{"formula": "WIrO4", "sg": "Cmmm, no. 65", "case": "W-site Cr, sublattice concentration 1/4", "xc": "PBEsol", "substitution energy [eV]": -0.18}